First-principles data

InGaZnO4 in the amorphous state, Zn atom (bonded to 4 O; 3.15 Å from the defect) at an O vacancy (charge +2; the missing O was bonded to 2 In and 2 Zn; nearest metals Zn at 2.0 Å, In at 2.2 Å, In at 2.5 Å, Zn at 2.6 Å and Ga at 3.1 Å)
functional: LAK on r2SCAN geometries
remark: such values missed their lab check; a learned potential made the glass; includes a lasting rearrangement of the glass
QCC C_Q for Zn-67: 20.2 MHz